## HfW2O8 (space group P-3m1), sheet, 1 layer
HSE06+D3 results
cleaving energy: 0.43 J m-2

## Cr3C2 (space group Cmcm), W on the Cr site (WCr) (site 1 of 2), 1 in 18
r²SCAN+rVV10 results
D(E) averaged from about 0.4 eV below to about 0.4 eV above EF: 0.717 states/eV per atom

## In3Al2Sb5 (space group I-4m2)
MACE-MPA-0+D3(BJ) (machine-learned potential) results
volume per atom: 32.2 Å³ per atom

## Ag3In7Sn2 (space group P3m1), neutral In-on-Sn antisite defect (InSn) (next to 3 Ag, 3 In and 6 Sn), 36-atom cell, from the pure elements
PET-MAD-S 1.6 (machine-learned potential) results
E_form: -0.22 eV

## Y3Co2Ni (space group P4/mmm), (110) surface, 7.0 Å film
PBEsol+DMFT results
computed band gap Eg: 0.00 eV

## pyrite-type SiN2, Mo on the Si site (MoSi), 1 in 16
PBEsol results
net spin magnetisation per cell: 2 μ_B
largest single-site spin moment (m_max): 1.190 μ_B

## K2SrZn2Se4 (space group C2/m)
r2SCAN results
computed band gap Eg: 2.08 eV

## melilite-type Ba2CuGe2O7
PBEsol results
volume per atom: 16.1 Å³ per atom